Na2TlPS4 (I-42m, tetragonal) / DFT (r2SCAN) / a 7.042 Å / length of lattice vector c 8.054 Å / density 3.406 g/cm³ / ⟨dNN⟩ 2.389 Å